First-principles data

crystal; symmetry; system; method; remark; result; expt.
HfGeO4; I41/a; +2.4% biaxial strain in the (110) plane; r²SCAN0; -; "energy at which optical absorption first reaches 10 per micrometre 7.497 eV; reflectance R at λ = 589 nm 9.946 %; n(589 nm) 1.921; extinction coefficient κ (λ = 589 nm) 0.000; n(193 nm) 2.202; extinction coefficient κ (λ = 193 nm) 0.000"; -
CuAg3; Pm-3m; -; LDA; doubtful; density of states within about 0.2 eV of the Fermi energy 0.329 states/eV per atom; -
OsAsP; P2/m; -; PBEsol; -; electron effective mass 0.79 m_0; -
BaBiO3; Pm-3m; -; r2SCAN; -; bulk modulus B0 122 GPa; BaBiO3 (C2/m): bulk modulus = 157 GPa (high-pressure X-ray diffraction)
Sn3CuAg2; R-3c; -; r2SCAN; -; ΔHf 0.1 eV per atom; -
HfSiTe; P4/nmm; -; PBEsol; -; "density of states within about 0.2 eV of the Fermi energy 0.192 states/eV per atom; G_VRH 45.95 GPa; Hill-averaged Young's modulus 108.8 GPa; C11 196.7 GPa; C12 53.04 GPa; C13 42.10 GPa"; -
RuAgF6; R-3; +2.4% strain applied along the [0001] axis; r2SCAN; doubtful; electron effective mass 2.01 m_0; -
TiTa2Mo; F-43m; -; PET-OMat-S (machine-learned potential); -; bulk modulus B0 172 GPa; -
PtNi5Si6; Pmm2; -; PET-OMat-S (machine-learned potential); doubtful; volume 12 Å^3/atom; -
K2PbAs2; Ibam; -; r2SCAN; doubtful; directionally averaged hole effective mass (harmonic mean) 0.639 m_0; -
La2NiFeSi4; Amm2; -; N12; -; volume 17 Å^3/atom; -
WAs2; I4/mcm; -; rev-vdW-DF2; -; "C33 228.8 GPa; C44 65.32 GPa; νH 0.301; polycrystalline longitudinal sound velocity 4.829 km/s; aggregate shear-wave velocity VS 2.578 km/s; θD from elastic constants 332.3 K"; -
CsNa2Bi; R-3m; -; HSEsol; -; volume 39 Å^3/atom; -
Ga3AlN3P; R3m; -; PBEsol; -; lowest zone-center optical phonon frequency (negative if imaginary) 150.6 cm-1; -
N2O; Pnma; [001]–[100] shear strain: +3.38%; r²SCAN+D3(BJ); -; electron effective mass 1.92 m_0; -
La4IrO7; C2/m; at 2 GPa; MS-B86bl; -; density of states within about 0.4 eV of the Fermi energy 0.229 states/eV per atom; -